Simulation summary

rev-vdW-DF2 predicts that the elementary step CH3CH(CH3)OH* → CH3C(CH3)OH* + H* on F-covered Ir(111) with 11.6 preadsorbed F atoms per nm² (cell cross-section 1.03 nm^2) (remark: this method missed its lab check on clean surfaces' barriers; the barrier may be too low, as DFT didn't follow the whole path) has a forward activation barrier from the adsorbed reactant of 0.60 eV.
transition-state theory on r2SCAN+rVV10 gives the etch step (*Ge)3GeF + HF(g) → (*Ge)2GeF2 + *GeH (HF breaking the Ge-Ge back bond) on Ge(111), with one H on each top Ge atom (1.25 nm² cell) (remark: this method missed its lab check on barriers) a log₁₀ of the barrier-crossing rate (s⁻¹ per free site) from the gas phase at 25 °C and 1 Torr of -20.9, a log₁₀ of the barrier-crossing rate (s⁻¹ per free site) from the gas phase at 250 °C and 1 Torr of -10.7, a log₁₀ of the barrier-crossing rate (s⁻¹ per free site) from the gas phase at 600 °C and 1 Torr of -5.2, a log10(k/s⁻¹) for barrier crossing from the adsorbed state at 25 °C of -18.4, a log10(k/s⁻¹) for barrier crossing from the adsorbed state at 250 °C of -5.2 and a log10(k/s⁻¹) for barrier crossing from the adsorbed state at 600 °C of 1.8.
r²SCAN gives wurtzite Al0.67Sc0.33N with 16.7% B on the cation sublattice ((0001) film, +2% biaxial strain, Al24Sc16B8N48 SQS cell, homogeneous polarization switching via the h-BN-like structure) (remark: not checked against measurements) an energy barrier to polarisation reversal, ΔE_b of 215.7 meV per formula unit and an energy offset of the reversed-polarization state from the starting state, without dopant migration of 54.6 meV per formula unit.
r2SCAN-D4//PBE0-D3(BJ) gives the gas-phase reaction Zr(NMe2)3(NiPr2) → ZrH(NMe2)3 + iPrN=CMe2 (remark: not checked against measurements) a reaction enthalpy ΔH_r at T = 298 K of 166.0 kJ/mol.
rev-vdW-DF2 on r2SCAN+rVV10 geometries gives the reaction Si-O + H2O → Si-OH + H-O of one molecule with one Si-O bond in low-density amorphous SiO2 network (attack on Si bonded to 4 O, cleaving one typical 1.63 Å bond to O that bridges 2 Si at 127°) (remark: barely checked against measurements; the glass is a bond-switching model; probably about 0.2 eV too low, to judge by coupled cluster on molecules) an energy of the transition state with respect to the separated reactants (free molecule and glass) of 1.42 eV and an E_a (from the molecule's lowest state next to the bond) of 1.85 eV.
HSE06 predicts that Mg/Si co-substituted wurtzite AlN with cation-site fractions of 8.33% Mg and 8.33% Si (zero pressure, one Al40Mg4Si4N48 SQS) (remark: this method missed its lab check) has a theoretical electronic band gap (counting any defect levels) of 5.0 eV.
transition-state theory on rev-vdW-DF2//r2SCAN+rVV10 gives the reaction Hf(NEtMe)4 → Hf(NEtMe)3* + NEtMe* (Hf(NEtMe)4 = tetrakis(ethylmethylamido)hafnium) on HfO2 (amorphous, bare surface) (1.19 nm² surface unit cell, gas-phase pressure of 10 Pa) (remark: this method missed its lab check on sticking probabilities; crowded by its periodic images; one patch of a glass that a learned potential made; the adsorbed molecule has a nearly broken bond) a log₁₀ of the net reaction rate per surface site (s⁻¹) at 150 °C, side reactions ignored of 4.1, a log₁₀ of the net reaction rate per surface site (s⁻¹) at 250 °C, side reactions ignored of 4.1, a log₁₀ of the net reaction rate per surface site (s⁻¹) at 350 °C, side reactions ignored of 4.0 and a log₁₀ of the net reaction rate per surface site (s⁻¹) at 450 °C, side reactions ignored of 4.0.
LDA predicts that Ca/Si co-substituted wurtzite AlN with cation-site fractions of 16.7% Ca and 16.7% Si ((0001) film, biaxial strain ε = -2%, one quasi-random cation arrangement in an Al32Ca8Si8N48 cell) (remark: not checked against measurements) has a static k value perpendicular to the c-axis at fixed strain of 9.19 and a static relative permittivity ε_r along c at constant strain of 10.95.
r2SCAN-D4//ωB97X-D3(BJ) predicts that the gas-phase dissociative electron attachment e⁻ + 1,4-C6H4F2 → C6H4F⁻ (SMILES Fc1cc[c]cc1) + F (parent molecule: 1,4-difluorobenzene) (remark: not checked against measurements) has a 0 K thermochemical limit for the reaction of 4.23 eV.
rev-vdW-DF2 gives the elementary step CH2N* + * → CH2* + N* on Mo(111) (remark: not checked against measurements) a reaction energy with each species adsorbed separately of -0.48 eV.
ωB97X-D3(BJ) gives gaseous ZrCl3(NMe2)⁺ (doublet, cation of: trichloro(dimethylamido)zirconium) (remark: a structure keeps a stray imaginary mode) a distance from the zirconium centre to a ligand chlorine atom of 2.284 Å, a R_Zr–N of 2.206 Å, a narrowest Cl–Zr–Cl angle of 114 degrees, a θ_max(Cl–Zr–Cl) of 115 degrees, a smallest Cl–Zr–N bond angle of 102 degrees and a largest Cl–Zr–N bond angle of 106 degrees.
a collision-limit estimate on r2SCAN-D4//PBE0-D3(BJ) predicts that the gas-phase reaction GeCl3(OH) → GeCl2(OH) + Cl (remark: not checked against measurements) has a log₁₀ of the upper-bound high-pressure-limit rate coefficient in s⁻¹ at 200 °C of -23.3, a log₁₀ of the upper-bound high-pressure-limit rate coefficient in s⁻¹ at 300 °C of -16.2 and a log₁₀ of the upper-bound high-pressure-limit rate coefficient in s⁻¹ at 400 °C of -11.2.
r2SCAN on r2SCAN+rVV10 geometries gives Yb_Al at the 180° domain wall parallel to (21-30) in hexagonal wurtzite AlN (kinked IDB*, kink spacing 2½ cells, migrating by kink motion, charge state 0, one defect per 82 Å² of wall) (remark: not checked against measurements) a trapping energy of the defect at the domain wall, positive if attractive of 0.044 eV and a magnitude of the energy change of the defect from one domain to the other of 0.000 eV.
scalar-relativistic ωB97M-V gives the krypton–molybdenum neutral-atom pair in isolation (lowest electronic state found, head-on collision, vs. center-of-mass energy) (remark: not checked against measurements) a turning-point distance for a collision energy of 1000 eV of 0.640 Å and a turning-point distance for a collision energy of 3000 eV of 0.4603 Å.
transition-state theory on ωB97M-V//PBE0-D3(BJ) with Lindemann falloff predicts that the gas-phase reaction BHCl2 → BCl + HCl (remark: this method missed its lab check on main-group rates) has a log10 k (s⁻¹) at 300 °C in 100 Pa N2 of -20.9.
ωB97M-V//ωB97X-D3(BJ) predicts that the gas-phase dissociative ionization e⁻ + SnCl2(NHMe2) → SnCl2 + HNMe2⁺ + 2 e⁻ (remark: not checked against measurements) has a 0 K thermochemical limit for the reaction of 9.35 eV.